We ran PBEsol+DMFT on the (101) surface of FeIr3Ga2 [P4/mmm] (5.7 Å film) and found that its max. long-lived d moment (PM state) is 2.775 μ_B and its largest equal-time local magnetic moment of any d shell is 2.945 μ_B.